Calculated properties

According to r2SCAN-D4//PBE0-D3(BJ), the gas-phase reaction WF5(NH2) → WF5 + NH2 (remark: not checked against measurements) has a reaction enthalpy for bond cleavage at 298 K of 347.3 kJ mol⁻¹.
At the CCSD(T)//PBE0-D3(BJ) level, the gas-phase reaction VHCl3 → VCl3 + H (remark: not checked against measurements; the program warned about an electronic state) shows a reaction enthalpy for bond cleavage at 298 K of 201.4 kJ mol⁻¹.
According to CCSD(T)//PBE0-D3(BJ), the gas-phase reaction Nb(O)Et3 → Nb(O)Et2 + Et (remark: not checked against measurements) has a reaction enthalpy for bond cleavage at 298 K of 261.0 kJ mol⁻¹.
According to PBE0-D3(BJ), the gas-phase reaction ZnMe2(CO) → ZnMe2 + CO (remark: not checked against measurements; a ligand is only loosely held) has a reaction enthalpy for bond cleavage at 298 K of 3.5 kJ mol⁻¹ and a reaction entropy at a temperature of 298 K and a pressure of 1 bar of 90 J/(mol K).
At the PBE0-D3(BJ) level, the gas-phase reaction MoCl5(OMe) → MoCl5 + OMe (remark: not checked against measurements) shows a reaction enthalpy for bond cleavage at 298 K of 174.9 kJ mol⁻¹ and a reaction entropy at a temperature of 298 K and a pressure of 1 bar of 173 J/(mol K).
According to PBE0-D3(BJ), the gas-phase reaction CoCl2(AsH3) → CoCl2 + AsH3 (remark: this method missed its lab check) has a reaction enthalpy for bond cleavage at 298 K of 52.2 kJ mol⁻¹ and a reaction entropy at a temperature of 298 K and a pressure of 1 bar of 108 J/(mol K).
At the ωB97M(2)//PBE0-D3(BJ) level, the gas-phase reaction Hf(MeCp)I3 → Hf(MeCp)I2 + I (remark: not checked against measurements) shows a reaction enthalpy for bond cleavage at 298 K of 346.2 kJ mol⁻¹.
According to ωB97M-V//PBE0-D3(BJ), the gas-phase reaction Sr(acac)2 → Sr(acac) + acac (acac: acetylacetonato) (remark: not checked against measurements) has a reaction enthalpy for bond cleavage at 298 K of 495.0 kJ mol⁻¹, a Gibbs free energy of reaction at 298 K and 1 bar of 436 kJ mol⁻¹, a Gibbs free energy of reaction at 500 K and 1 bar of 392 kJ mol⁻¹ and a Gibbs free energy of reaction at 700 K and 1 bar of 350 kJ mol⁻¹.
At the r2SCAN-D4//PBE0-D3(BJ) level, the gas-phase reaction Hf(NHtBu)(NMe2)3 → Hf(NMe2)3 + NHtBu (remark: not checked against measurements) shows a reaction enthalpy for bond cleavage at 298 K of 397.8 kJ mol⁻¹.
According to ωB97M-V//PBE0-D3(BJ), the gas-phase reaction InH2(SiMe3) → InH2 + SiMe3 (remark: not checked against measurements) has a reaction enthalpy for bond cleavage at 298 K of 265.7 kJ mol⁻¹, a Gibbs free energy of reaction at 298 K and 1 bar of 224 kJ mol⁻¹, a Gibbs free energy of reaction at 500 K and 1 bar of 194 kJ mol⁻¹ and a Gibbs free energy of reaction at 700 K and 1 bar of 165 kJ mol⁻¹.
According to CCSD(T)//PBE0-D3(BJ), the gas-phase reaction GaCl2(dmae) → GaCl2 + dmae (dmae: 2-dimethylaminoethoxo) (remark: not checked against measurements) has a reaction enthalpy for bond cleavage at 298 K of 493.2 kJ mol⁻¹.
At the PBE0-D3(BJ) level, the gas-phase reaction ZnFCl → ZnCl + F shows a reaction enthalpy for bond cleavage at 298 K of 486.0 kJ mol⁻¹ and a reaction entropy at a temperature of 298 K and a pressure of 1 bar of 134 J/(mol K).
According to r2SCAN-D4//PBE0-D3(BJ), the gas-phase reaction Mo(NMe2)6 → Mo(NMe2)5 + NMe2 (remark: not checked against measurements) has a reaction enthalpy for bond cleavage at 298 K of 185.1 kJ mol⁻¹.
At the ωB97M-V//PBE0-D3(BJ) level, the gas-phase reaction La(dmap)3 → La(dmap)2 + dmap (dmap: 1-dimethylamino-2-propoxo) (remark: not checked against measurements; the functionals disagree widely) shows a reaction enthalpy for bond cleavage at 298 K of 530.2 kJ mol⁻¹, a Gibbs free energy of reaction at 298 K and 1 bar of 468 kJ mol⁻¹, a Gibbs free energy of reaction at 500 K and 1 bar of 423 kJ mol⁻¹ and a Gibbs free energy of reaction at 700 K and 1 bar of 378 kJ mol⁻¹.
At the CCSD(T)//PBE0-D3(BJ) level, the gas-phase reaction CoCp(CO)(OH2) → CoCp(OH2) + CO (remark: a ground state's spin is unsure; a large T1 diagnostic) shows a reaction enthalpy for bond cleavage at 298 K of 137.7 kJ mol⁻¹.
According to CCSD(T)//PBE0-D3(BJ), the gas-phase reaction PI → P + I has a reaction enthalpy for bond cleavage at 298 K of 196.2 kJ mol⁻¹.
According to PBE0-D3(BJ), the gas-phase reaction Se(NHtBu)2 → Se(NHtBu) + NHtBu (remark: not checked against measurements) has a reaction enthalpy for bond cleavage at 298 K of 198.5 kJ mol⁻¹ and a reaction entropy at a temperature of 298 K and a pressure of 1 bar of 213 J/(mol K).
At the PBE0-D3(BJ) level, the gas-phase reaction AlMe2(OiPr) → AlMe(OiPr) + Me (remark: not checked against measurements) shows a reaction enthalpy for bond cleavage at 298 K of 331.9 kJ mol⁻¹ and a reaction entropy at a temperature of 298 K and a pressure of 1 bar of 152 J/(mol K).
According to PBE0-D3(BJ), the gas-phase reaction SiCl3(NEtMe) → SiCl3 + NEtMe (remark: not checked against measurements) has a reaction enthalpy for bond cleavage at 298 K of 383.2 kJ mol⁻¹ and a reaction entropy at a temperature of 298 K and a pressure of 1 bar of 190 J/(mol K).
At the ωB97M-V//PBE0-D3(BJ) level, the gas-phase reaction GeH2I2 → GeH2I + I shows a reaction enthalpy for bond cleavage at 298 K of 249.0 kJ mol⁻¹, a Gibbs free energy of reaction at 298 K and 1 bar of 208 kJ mol⁻¹, a Gibbs free energy of reaction at 500 K and 1 bar of 179 kJ mol⁻¹ and a Gibbs free energy of reaction at 700 K and 1 bar of 151 kJ mol⁻¹.
At the PBE0-D3(BJ) level, the gas-phase reaction SnMe3 → SnMe2 + Me shows a reaction enthalpy for bond cleavage at 298 K of 170.1 kJ mol⁻¹ and a reaction entropy at a temperature of 298 K and a pressure of 1 bar of 146 J/(mol K).
At the r2SCAN-D4//PBE0-D3(BJ) level, the gas-phase reaction Pt(PF3)2 → Pt(PF3) + PF3 (remark: not checked against measurements) shows a reaction enthalpy for bond cleavage at 298 K of 190.3 kJ mol⁻¹.
According to ωB97M(2)//PBE0-D3(BJ), the gas-phase reaction ScCp2(OEt) → ScCp2 + OEt (remark: not checked against measurements) has a reaction enthalpy for bond cleavage at 298 K of 451.5 kJ mol⁻¹.
According to PBE0-D3(BJ), the gas-phase reaction GaMe(NMe2)2 → Ga(NMe2)2 + Me (remark: not checked against measurements) has a reaction enthalpy for bond cleavage at 298 K of 312.0 kJ mol⁻¹ and a reaction entropy at a temperature of 298 K and a pressure of 1 bar of 152 J/(mol K).
According to CCSD(T)//PBE0-D3(BJ), the gas-phase reaction GaF3(py) → GaF3 + pyridine (py: pyridine) has a reaction enthalpy for bond cleavage at 298 K of 171.5 kJ mol⁻¹.
At the r2SCAN-D4//PBE0-D3(BJ) level, the gas-phase reaction AlCl3(AsH3) → AlCl3 + AsH3 (remark: this method missed its lab check) shows a reaction enthalpy for bond cleavage at 298 K of 61.5 kJ mol⁻¹.
At the ωB97M(2)//PBE0-D3(BJ) level, the gas-phase reaction SiH3(OCH2CF3) → SiH3 + OCH2CF3 (remark: not checked against measurements) shows a reaction enthalpy for bond cleavage at 298 K of 467.7 kJ mol⁻¹.
At the PBE0-D3(BJ) level, the gas-phase reaction WF6 → WF5 + F shows a reaction enthalpy for bond cleavage at 298 K of 481.4 kJ mol⁻¹ and a reaction entropy at a temperature of 298 K and a pressure of 1 bar of 179 J/(mol K).
According to CCSD(T)//PBE0-D3(BJ), the gas-phase reaction InHCl2 → InCl2 + H (remark: not checked against measurements) has a reaction enthalpy for bond cleavage at 298 K of 284.3 kJ mol⁻¹.
According to ωB97M-V//PBE0-D3(BJ), the gas-phase reaction SiCpH3 → SiH3 + Cp (remark: not checked against measurements) has a reaction enthalpy for bond cleavage at 298 K of 300.6 kJ mol⁻¹, a Gibbs free energy of reaction at 298 K and 1 bar of 248 kJ mol⁻¹, a Gibbs free energy of reaction at 500 K and 1 bar of 213 kJ mol⁻¹ and a Gibbs free energy of reaction at 700 K and 1 bar of 179 kJ mol⁻¹.
According to ωB97M-V//PBE0-D3(BJ), the gas-phase reaction Ru(PhEt)(cod) → Ru(PhEt) + cod (PhEt: ethylbenzene, cod: 1,5-cyclooctadiene) (remark: not checked against measurements; unsure, as CCSD(T) disagrees) has a reaction enthalpy for bond cleavage at 298 K of 349.9 kJ mol⁻¹, a Gibbs free energy of reaction at 298 K and 1 bar of 281 kJ mol⁻¹, a Gibbs free energy of reaction at 500 K and 1 bar of 233 kJ mol⁻¹ and a Gibbs free energy of reaction at 700 K and 1 bar of 186 kJ mol⁻¹.
At the ωB97M(2)//PBE0-D3(BJ) level, the gas-phase reaction Mo(iPrCp)2H2 → Mo(iPrCp)2H + H (remark: not checked against measurements) shows a reaction enthalpy for bond cleavage at 298 K of 291.9 kJ mol⁻¹.